Computed values

We ran r²SCAN-D4//ωB97X-D3(BJ) on the gas-phase oxidative addition NbCp(CO)3 + CH3CH2I → Nb(C2H5)CpI(CO)3 (remark: the same calculation in ωB97M-V missed its lab check on activation energies; backside and radical paths weren't searched) and found that its enthalpy of the singlet transition state relative to the separated reactants at 298 K is -0.7 kJ mol⁻¹.
We ran PBE0-D3(BJ)//ωB97X-D3(BJ) on the gas-phase protolysis BBr3 + CH3CH2OH → BBr2OCH2CH3 + HBr (remark: the same calculation in ωB97M-V missed its lab check on activation energies) and found that its enthalpy of the singlet transition state relative to the separated reactants at 298 K is -3.2 kJ mol⁻¹.
We ran ωB97M-V//ωB97X-D3(BJ) on the gas-phase protolysis NiCp2 + PH3 → Ni(PH2)Cp + CpH (remark: this method missed its lab check on activation energies) and found that its Δ‡H at 298 K (triplet PES, referenced to separated reactants) is 137.2 kJ mol⁻¹.
We ran r²SCAN-D4//ωB97X-D3(BJ) on the reaction Mo(N(CH3)2)4(g) + Si2H6(g) → Mo(N(CH3)2)3(SiH3)(g) + SiH3N(CH3)2(g) (remark: not checked against measurements) and found that its enthalpy of the singlet transition state relative to the separated reactants at 298 K is 58.3 kJ mol⁻¹.
We ran CCSD(T)//ωB97X-D3(BJ) on the bimolecular gas-phase exchange SiHCl3 + SnCl4 → SiCl4 + SnHCl3 (remark: not checked against measurements; its basis overbinds saddles with such heavy atoms, so the barrier is probably too low) and found that its enthalpy of the singlet transition state relative to the separated reactants at 298 K is 151.3 kJ mol⁻¹.
When the gas-phase protolysis Pt(MeCp)(CH3)I2 + HI → Pt(MeCp)I3 + CH4 is calculated with ωB97M-V//ωB97X-D3(BJ) (remark: this method missed its lab check on activation energies), the enthalpy of the singlet transition state relative to the separated reactants at 298 K is 136.7 kJ mol⁻¹.
When the gas-phase oxygen transfer PtCl2(CO)2 + N2O → PtOCl2(CO)2 + N2 is calculated with PW6B95-D3(BJ)//ωB97X-D3(BJ) (remark: the same calculation in ωB97M-V missed its lab check on activation energies; a lower saddle may exist; strong spin-orbit coupling is left out; a far lower saddle may exist), the Δ‡H at 298 K (triplet PES, referenced to separated reactants) is 310.6 kJ mol⁻¹.
We ran PBE0-D3(BJ)//ωB97X-D3(BJ) on the gas-phase reaction Mo(cyclo[CH2CHCHCHCHCHCH])(CO)2 + Si(NH2)(OSiH3)3 → MoH(NHSi(OSiH3)3)(cyclo[CH2CHCHCHCHCHCH])(CO)2 (second reactant: a molecular model of an amino group on oxide; surface modeled: silicon oxynitride) (remark: not checked against measurements) and found that its enthalpy of the singlet transition state relative to the separated reactants at 298 K is -1.4 kJ mol⁻¹.
When the gas-phase conversion of GeCl3OH to GeCl2(OH)2 via protonolysis by H2O with release of HCl is calculated with CCSD(T)//ωB97X-D3(BJ) (remark: the same calculation in ωB97M-V missed its lab check on activation energies; its basis overbinds saddles with such heavy atoms, so the barrier is probably too low), the enthalpy of the singlet transition state relative to the separated reactants at 298 K is 72.3 kJ mol⁻¹.
When the gas-phase ligand exchange PtH2(MeCp)(CH3) + SiH4 → PtH3(MeCp) + SiH3CH3 is calculated with r²SCAN-D4//ωB97X-D3(BJ) (remark: not checked against measurements; a far lower saddle may exist), the enthalpy of the singlet transition state relative to the separated reactants at 298 K is 167.1 kJ mol⁻¹.
When the formation of Rh(PF3)4 and HCl from RhH(PF3)4 and a free Cl atom via gas-phase abstraction is calculated with ωB97M-V//ωB97X-D3(BJ) (remark: this method missed its lab check on activation energies), the doublet TS enthalpy relative to isolated reactants (T = 298 K) is -57.1 kJ mol⁻¹.
We ran r²SCAN-D4//ωB97X-D3(BJ) on the gas-phase protolysis HfI4 + HN(CH3)2 → Hf(N(CH3)2)I3 + HI (remark: the same calculation in ωB97M-V missed its lab check on activation energies) and found that its enthalpy of the singlet transition state relative to the separated reactants at 298 K is 43.6 kJ mol⁻¹.